HSE06 predicts that Hf on Al's site next to Hf on Al's site in alpha-Al2O3 (R-3c) (charge +1, spin 1/2, about D3 symmetry, nucleus: Hf with 6 O at 2.01 to 2.15 Å, part of the defect and with the most spin, mean of 2 alike) (remark: hardly checked against measurements for such a metal; the orbital term is left out, and may be large; the isotropic part lacks core polarization) has an isotropic ¹⁷⁷Hf hyperfine coupling a of 20.0 MHz and an axial ¹⁷⁷Hf hyperfine coupling b (A∥ = a + 2b) of 5.25 MHz. r²SCAN+rVV10 gives the etch step HF(g) → F (on 2 Ni) + H (on 2 Ni) (HF breaking its H-F bond) on bare Ni(100) (0.96 nm² cell) a Bader charge of the reacting F atom at the transition state of -0.69 e and a Bader charge of the reacting H atom at the transition state of 0.34 e. r²SCAN + T-matrix and Boltzmann transport predicts that Al on the Sn site in rutile SnO₂ (P4₂/mnm) (neutral charge state, 1 unpaired electron, defect concentration 1 × 10²⁰ cm⁻³) (remark: this method missed its lab check; leaves out scattering by the defect's spin or reorientation; sensitive to a small gap between the defect's levels) has a mean phonon-defect scattering rate (1.5 THz) of 2.8 ns⁻¹, a mean phonon-defect scattering rate (2 THz) of 8.5 ns⁻¹, a mean phonon-defect scattering rate (3 THz) of 89 ns⁻¹, a mean phonon-defect scattering rate (4 THz) of 81 ns⁻¹, a mean phonon-defect scattering rate (6 THz) of 110 ns⁻¹ and a mean phonon-defect scattering rate (8 THz) of 140 ns⁻¹. RPBE on rescaled r²SCAN geometries predicts that a free-standing 1.14 nm thick (110) film of WSi2 (I4/mmm) (5 atomic layers, with 5.6 H atoms/nm² adsorbed in an ordered layer on the top face) has a density of states at the Fermi level (per atom of the conductor) of 0.450 states/(eV atom). binary-encounter-Bethe (BEB) theory on G0W0 levels//ωB97X-D3(BJ) predicts that gaseous SiMe3(Me-amd) (name: (N,N'-dimethylacetamidinato)trimethylsilane) (remark: not checked against measurements) has an electron-impact ionization rate coefficient (Maxwellian electrons, kT = 2 eV) of 8.6e-16 m³/s, an electron-impact ionization rate coefficient (Maxwellian electrons, kT = 3 eV) of 6.4e-15 m³/s, an electron-impact ionization rate coefficient (Maxwellian electrons, kT = 5 eV) of 4e-14 m³/s and an electron-impact ionization rate coefficient (Maxwellian electrons, kT = 10 eV) of 2.1e-13 m³/s. optB88-vdW//rev-vdW-DF2 gives the surface reaction SiHCl₃* → SiCl₃* + H* over MnP-structured RhSi(011), Si-terminated, axes b < a < c, with a preadsorbed F density of 10.1 per nm² (simulation cell of 1.58 nm² in the surface plane) (remark: the same calculation in rev-vdW-DF2 missed its lab check on clean surfaces' barriers; the layer has a lower arrangement that the search missed; the surface itself rearranges; counts from the reactant's rearranged layer; the top may be too high, as its layer is in a higher form than the reactant's; may include a further rebuilding of the surface; it binds differently on the clean surface) an energy of the transition state less that on the clean surface, both relative to the gas of 0.69 eV. HSE06 predicts that Pd on Y's site in YAl3N4 (Cm) (an ordered alloy) has a zero phonon line (electron capture at charge 0) of 1.92 eV, a relaxation energy (electron capture at charge 0) of 0.51 eV, a mean phonon energy (electron capture at charge 0) of 77 meV, a lower bound on the Huang Rhys factor (electron capture at charge 0) of 6.7, a classical barrier to nonradiative capture (electron capture at charge 0) of 0.96 eV and an emission peak if radiative (electron capture at charge 0) of 1.40 eV. PBEsol on rescaled r²SCAN geometries gives interstitial F in RuTi (Pm-3m) (most stable site, F next to 2 Ru and 4 Ti, F taken from F2 gas) (remark: not checked against measurements) a solution energy (without zero-point energy) of 0.95 eV and a solution energy (with zero-point energy from r2SCAN) of 0.98 eV. r2SCAN predicts that an O atom (bonded to 1 In and 3 Zn; 3.58 Å from the defect) at interstitial H (charge +1; as a hydroxyl; nearest metals Zn at 2.4 Å, Zn at 2.5 Å, Zn at 2.6 Å, Ga at 2.9 Å and Zn at 3.2 Å) in amorphous multicomponent oxide with In, Ga and Zn cations in a mole ratio of 2:1:3 (remark: such values missed their lab check; a learned potential made the glass; includes a lasting rearrangement of the glass) has a quadrupole coupling C_Q of ¹⁷O of -1.84 MHz and a field-gradient asymmetry η of 0.71. r2SCAN gives Ca on Hf's site next to a vacancy of O in monoclinic HfO2 (P21/c) (on the O site with 3 Hf neighbours at a mean 2.08 Å, net spin 0 μB at charge +2 and 1 μB at charge +1, in a metastable form at charge +1) (remark: one charge is never the lowest (negative U); the host also self-traps holes; such energies were too low in their lab check) a vertical photoionization energy (hole release from charge +2) of 3.99 eV. harmonic transition-state theory on optB88-vdW//rev-vdW-DF2 gives the reaction Ti(N(CH3)2)3(Cp)* → Ti(N(CH3)2)3* + (Cp)* on Si-terminated C54-TiSi2(111) precovered with 13.2 H per nm² (simulation cell of 1.82 nm² in the surface plane) (remark: the same calculation in rev-vdW-DF2 missed its lab check on clean surfaces' barriers; the surface itself rearranges; counts from the reactant's rearranged layer; the top may be too high, as its layer is in a higher form than the reactant's; the search may have missed a lower arrangement of the layer; may include a further rebuilding of the surface; may be too fast, as any rise to the separated fragments isn't counted) a log10 of the reaction probability per collision from the gas (300 °C, if the layer doesn't block it) of -12.6. PBE0-D3(BJ)/SMD//B3LYP-D4 with no outer waters predicts that the aqueous conversion of [WO(C6H6O7)(OH)(H2O)] (distorted octahedral, doublet, ligand bound by 1 alcohol OH and 2 carboxyl O, protonated at carboxyl O and coordinated alcohol O) to [W(C6H6O7)(OH)3(H2O)] (octahedral, doublet, ligand bound by 1 alcohol O and 1 carboxyl O, protonated at carboxyl O ×2) (balanced by liquid water; ligand, in any protonation state: citrate) (remark: not checked against measurements) has a standard Gibbs energy change at 25 °C of 8.9 kJ/mol. PBEsol ΔSCF on HSE06+D3(BJ) geometries gives a Hf atom (bonded to 7 O at 2.06 to 2.27 Å; 3.0 Å from the defect's centre; 2.9 Å into the amorphous HfO2 from the interface) at interstitial H (charge +1; 5.4 Å into the amorphous HfO2 from the interface) in a stack of amorphous HfO2 on monolayer MoS2 (remark: atoms' shifts narrowly missed their lab check; one small model of the interface; the frozen core made Hf's shifts 21% too large in test molecules) a core-level Hf 4f binding-energy shift (relative to the same atom without the defect) of 0.39 eV, an initial-state part of the Hf 4f shift (relative to the same atom without the defect) of 0.39 eV and a final-state (screening) part of the Hf 4f shift (relative to the same atom without the defect) of 0.00 eV. PBEsol predicts that the band of the rock of BH2 bonded to two Si (one mode per cell) at the reacting site after the step BH3(g) → BH2* + H* (at neighbouring atoms of two dimers in one row (bare Si and bare Si)) on Si (001) (2×1 phase, H-capped elsewhere) (lateral cell size 2.4 nm²) (remark: not checked against measurements; the product may have lower forms) has an infrared intensity (per cell, field normal to the surface) of 0.0 km/mol. rev-vdW-DF2 gives a layer of adsorbed CN on the Al/Cu-terminated (101) facet of θ-CuAl₂ (simulation cell of 1.41 nm² in the surface plane) (remark: not checked against measurements; the surface itself rearranges; at best metastable in rev-vdW-DF2) a mean formation energy per adsorbate (5.7 per nm², against CH4(g), NH3(g) and H2(g)) of 2.30 eV. DD-PBE0 on HSE06 geometries predicts that a Mg–P defect pair (Mg_Ga–P_N) in GaN (charge 0, spin 1/2, about C3v symmetry, nucleus: Mg with 3 N at 1.99 Å and 1 P at 2.49 Å, part of the defect, 2.49 Å from the atom with the most spin) (remark: the isotropic part lacks core polarization) has an isotropic ²⁵Mg hyperfine coupling a of 6.10 MHz and an axial ²⁵Mg hyperfine coupling b (A∥ = a + 2b) of -1.66 MHz.